DFT results

According to r²SCAN, the (100) surface of NpB4 [P4/mbm] (ending in NpB over B) has a magnetization integrated within the sphere around each topmost Np atom of 3.49 μB.
At the r²SCAN+U level, the (10-2) MnFeF5 surface [#15] (outermost layer F, subsurface MnFeF3) shows a magnetization integrated within the sphere around each topmost Mn atom of 4.14 μB and a magnetization integrated within the sphere around each topmost Fe atom of 3.95 μB.